Calculated properties

MgKSb (P4/nmm, No. 129) was studied in rSCAN, where its electron effective mass equals 0.29 m0.
Within PBEsol+D3(BJ), Al3GaAs4 (P-43m) (+4.5% biaxial strain in the (111) plane, other dimensions held) is found to have an electron effective mass of 0.04 m0.
Within DFT-LDA, Sn3S5Se (P3m1, No. 156) (-0.75% biaxial strain in the (0001) plane) is found to have an electron effective mass of 0.31 m0.
Within r2SCAN+D3(BJ), Al2Ge4O11 (P-1) is found to have an electron effective mass of 0.44 m0.
HfGeSi2O8 (Pm, No. 6) was studied in DFT (PBEsol), where its electron effective mass equals 0.58 m0.
Within DFT (PBE), GeSi6C7 (R3m) (+1% uniaxial strain along [11-20]) is found to have an electron effective mass of 0.42 m0.
Within DFT (PBE), AlSc2InN4 (P-4m2, No. 115) (-2.25% uniaxial strain along [100], other dimensions held) is found to have an electron effective mass of 0.32 m0.
Within DFT (PBEsol), calcite-type gallium borate (+3% biaxial strain in the (10-10) plane) is found to have an electron effective mass of 0.53 m0.
Within DFT (PBE), TiPbSr2O6 (P4mm, No. 99) is found to have an electron effective mass of 0.34 m0.
BaTiO3 (Pm-3m) (on the lattice of PbTiO3) was studied in mBJ, where its electron effective mass equals 0.75 m0. Experiment gives unstrained BaTiO3 (P4mm) an electron mass of 6.5 m_e.
Within DFT-LDA, ordered MoS0.5Se1.5 (P3m1, No. 156) (+1.2% uniaxial strain along [0001]) is found to have an electron effective mass of 0.66 m0.
half-Heusler FeTaSb was studied in WC, where its electron effective mass equals 0.34 m0.
Within PBEsol+U, TiZrBa2O6 (P4mm, No. 99) (remark: doubtful) is found to have an electron effective mass of 0.76 m0.
Within DFT (PBEsol), InAlPAs (Pm) (+3% uniaxial strain along [010], other dimensions held) is found to have an electron effective mass of 0.07 m0.
Within DFT (PBE), MgPb4SSe4 (I4mm) (+0.8% biaxial strain in the (110) plane) is found to have an electron effective mass of 0.26 m0.
Within DFT-LDA, magnesium oxide (MgO) (P6_3mc, No. 186) is found to have an electron effective mass of 0.31 m0.
Ga3P2As (P3m1, No. 156) (+0.8% biaxial strain in the (0001) plane) was studied in PBE+D3, where its electron effective mass equals 0.20 m0.
CsHgAs3O6 (R3) (+2% biaxial strain in the (0001) plane) was studied in DFT (PBEsol) (remark: doubtful: two programs disagree under PBEsol), where its electron effective mass equals 1.17 m0.
Within DFT (PBEsol), ZnK4AsP (R3m, No. 160) (+3% uniaxial strain along [11-20], other dimensions held) is found to have an electron effective mass of 0.25 m0.
BaPb2As2O8 (P1) (+2% biaxial strain in the (010) plane, other dimensions held) was studied in GLLB-SC, where its electron effective mass equals 0.60 m0.
ordered In0.5Al0.5Sb (Cm, No. 8) (+1.5% biaxial strain in the (010) plane) was studied in DFT (PBEsol) (remark: doubtful: the gap is so narrow that the bands may be inverted), where its electron effective mass equals 0.03 m0.
GeSiN2O (Cm, No. 8) was studied in DFT (PBE), where its electron effective mass equals 0.45 m0.
CaTiO3 (R3m) was studied in DFT (PBEsol), where its electron effective mass equals 0.88 m0.
Al2GaB3N6 (P3m1, No. 156) (+4.5% shear strain between [11-20] and [1-100]) was studied in AM05, where its electron effective mass equals 0.58 m0.
Within PBE+U, Ti2SrCaO6 (Pmm2, No. 25) is found to have an electron effective mass of 0.67 m0.
MgSr2BaGe2O8 (P-3m1, No. 164) (-4.5% biaxial strain in the (0001) plane) was studied in GLLB-SC, where its electron effective mass equals 0.47 m0.
Within DFT (PBEsol), Nb2InScO8 (P2, No. 3) (+3% shear strain between [001] and [010]) is found to have an electron effective mass of 1.83 m0.
B2PN (P-4m2, No. 115) (-0.8% biaxial strain in the (001) plane) was studied in DFT (PBEsol) (remark: doubtful: the gap is so narrow that the bands may be inverted), where its electron effective mass equals 0.22 m0.
Zn2CdMg2O5 (R3m, No. 160) (-2% uniaxial strain along [11-20]) was studied in DFT-LDA, where its electron effective mass equals 0.21 m0.
Within PBEsol+U, AlCuAsCl (R3m, No. 160) (-2.4% biaxial strain in the (0001) plane) is found to have an electron effective mass of 0.22 m0.
Within DFT-LDA, CSi2O6 (C222) is found to have an electron effective mass of 0.55 m0.
ordered Sn0.5Ge2.5N4 (Pm, No. 6) was studied in DFT-LDA, where its electron effective mass equals 0.22 m0.